Calculated properties

DFT (PBEsol) gives Y4Ti4Si3Ge (I4mm) a polycrystalline longitudinal sound velocity of 5.769 km s⁻¹, a S-wave velocity of the polycrystalline material of 3.192 km s⁻¹ and an elastic Debye temperature θ_D of 389.7 K.